Simulation summary

ωB97X-D3(BJ) predicts that the reactant complex of the gas-phase protolysis YCp3 + N2H4 → Y(NH2NH)Cp2 + CpH (singlet) has a Y-C distance (bond that the reaction breaks) of 2.67 Å, a Y-C Mayer bond order (bond that the reaction breaks) of 1.37, a H-N distance (bond that the reaction breaks) of 1.01 Å, a H-N Mayer bond order (bond that the reaction breaks) of 0.98, a Y-N distance (bond that the reaction forms) of 2.51 Å and a Y-N Mayer bond order (bond that the reaction forms) of 0.36.